{"compound": "monoclinic hafnium germanate", "space_group": "P2₁/c, No. 14", "method": "DFT-PBEsol", "hole mass (harmonic mean over directions) [m_e]": 1.804}
{"compound": "monoclinic Fr3 Lu1 S6 Y2", "space_group": "C2/m, No. 12", "method": "DFT-r2SCAN", "hole mass (harmonic mean over directions) [m_e]": 0.616, "shear modulus (Hill average) [GPa]": 27.83, "Young's modulus (Hill average) [GPa]": 69.36, "energy of mixing from FrLuS2 and FrYS2 in the R-3m structure [meV/atom]": 0.838, "Poisson's ratio (Hill average)": 0.246, "longitudinal speed of sound in a polycrystal [km/s]": 3.810}
{"compound": "Cu2CdGeSSe3", "space_group": "Cm", "method": "r²SCAN+D3(BJ)", "hole mass (harmonic mean over directions) [m_e]": 0.228}
{"compound": "rhombohedral Au4 Cs1 Rb3", "space_group": "R3̄m, No. 166", "method": "AM05", "hole mass (harmonic mean over directions) [m_e]": 0.191}
{"compound": "BiNO4", "space_group": "Aem2", "method": "r²SCAN+D3(BJ)", "remark": "doubtful", "hole mass (harmonic mean over directions) [m_e]": 4.102}
{"compound": "monoclinic Al1 As8 Ga3 In6 P2", "space_group": "C2, No. 5", "method": "DFT-r2SCAN", "hole mass (harmonic mean over directions) [m_e]": 0.104, "energy of mixing from In3Al2PAs4 and In3Ga2PAs4 in the Imm2 structure [meV/atom]": 2.179}
{"compound": "rhombohedral Ag1 Cu1 F6", "space_group": "R3̄, No. 148", "method": "DFT-HSE06", "hole mass (harmonic mean over directions) [m_e]": 0.921, "largest spin moment on one atom [μB]": 1.237}
{"compound": "orthorhombic Cd1 Mg1 O2", "space_group": "Pmmn, No. 59", "method": "DFT-PBEsol", "remark": "doubtful", "hole mass (harmonic mean over directions) [m_e]": 1.310}